1. reactant complex of the gas-phase protonolysis Pt(acac)2 + (CH<sub>3</sub>)<sub>3</sub>CNH<sub>2</sub> → Pt((CH<sub>3</sub>)<sub>3</sub>CNH)(acac) + Hacac, singlet; Hacac: acetylacetone (enol), acac: acetylacetonate: ωB97X-D3(BJ) H–O distance (bond formed in the reaction) 1.96 Å, H-O Mayer bond order (bond formed by the reaction) 0.09